According to r2SCAN+rVV10, C16H16N2S2 (P-1) has an energy spacing of the two uppermost valence bands of 0.00 eV.
According to DFT-r2SCAN, monoclinic KEr(SO₄)₂ (P2₁/c, no. 14) has a dNN(S–O) of 1.47 Å, a dNN(Er–O) of 2.22 Å and a dNN(K–O) of 2.59 Å.
According to r2SCAN+rVV10, monoclinic KTlSiTe₂Se (C2/m, no. 12) has a mean atomic volume of 33.9 Å3/atom.
According to DFT-r2SCAN, K2TiMo3O12 (R-3m) has a mean atomic volume of 14.8 Å3/atom.